Simulation summary

According to r2SCAN, Mg5ZnO6 [C2/m] has a K/G of 1.40, a v_l of 8.93 km/s, a transverse acoustic velocity of 5.40 km/s, an average sound velocity of 5.97 km/s, a θ_Debye of 843 K and a minimum lattice thermal conductivity of 2.5 W m⁻¹ K⁻¹.

At the r2SCAN+rVV10 level, ordered ZrTe0.5Se1.5 [C2/m, no. 12] shows a K/G of 1.43, a v_l of 3.24 km/s, a transverse acoustic velocity of 1.95 km/s, an average sound velocity of 2.16 km/s, a θ_Debye of 214 K and a minimum lattice thermal conductivity of 0.44 W m⁻¹ K⁻¹.

At the r2SCAN level, La3O2F5 [Pnma, no. 62] shows a K/G of 1.76, a v_l of 4.28 km/s, a transverse acoustic velocity of 2.43 km/s, an average sound velocity of 2.70 km/s, a θ_Debye of 323 K and a minimum lattice thermal conductivity of 0.82 W m⁻¹ K⁻¹.

At the r2SCAN+rVV10 level, CaLaCuSe3 [Cmcm, no. 63] shows a K/G of 2.24, a v_l of 3.89 km/s, a transverse acoustic velocity of 2.06 km/s, an average sound velocity of 2.30 km/s, a θ_Debye of 235 K and a minimum lattice thermal conductivity of 0.52 W m⁻¹ K⁻¹.

At the r2SCAN+U+rVV10 level, Mn2RhO6 [P-31m] shows a K/G of 2.07, a v_l of 4.83 km/s, a transverse acoustic velocity of 2.62 km/s, an average sound velocity of 2.92 km/s, a θ_Debye of 395 K and a minimum lattice thermal conductivity of 1.2 W m⁻¹ K⁻¹.

According to r2SCAN, Zr6RhBi2 [P-62m, no. 189] (remark: metallic, and in good metals electrons carry most of the heat) has a K/G of 1.88, a v_l of 4.74 km/s, a transverse acoustic velocity of 2.65 km/s, an average sound velocity of 2.95 km/s, a θ_Debye of 310 K and a minimum lattice thermal conductivity of 0.70 W m⁻¹ K⁻¹.

According to r2SCAN+rVV10, In7S10 [R32] has a K/G of 1.57, a v_l of 3.07 km/s, a transverse acoustic velocity of 1.80 km/s, an average sound velocity of 2.00 km/s, a θ_Debye of 200 K and a minimum lattice thermal conductivity of 0.42 W m⁻¹ K⁻¹.

At the r2SCAN level, Sc2GeSe [Pmmn] (remark: metallic, and in good metals electrons carry most of the heat) shows a K/G of 1.55, a v_l of 5.56 km/s, a transverse acoustic velocity of 3.27 km/s, an average sound velocity of 3.63 km/s, a θ_Debye of 392 K and a minimum lattice thermal conductivity of 0.89 W m⁻¹ K⁻¹.